{"formula": "bare Ru(0001) slab", "case": "reaction Hf(NMe2)4 → C8H23HfN4* + H* (by C-H scission; Hf(NMe2)4 = tetrakis(dimethylamido)hafnium) at a full inhibitor layer of acetic acid (bound by AcOH → C2H3O2* + ½ H2; 7.6 per nm²), 1.57 nm² supercell", "xc": "r2SCAN+rVV10", "remark": "the inhibitors move aside, over an unknown barrier", "d_TS(C–H), reacting atoms [Å]": 1.75, "d_TS(H–Ru), reacting atoms [Å]": 1.76, "d_TS(C–Ru), reacting atoms [Å]": 3.39}